At the r²SCAN+rVV10 level, monoclinic Hg3SeS2 (C2) shows a density of 8.37 g/cm³, an energy above competing phases of 4 meV/atom and a cohesive energy of 2.09 eV/atom.

According to r²SCAN+rVV10, triclinic Cs4Sm4Si4OS15 (P1) (spin polarization neglected) has a density of 3.92 g/cm³.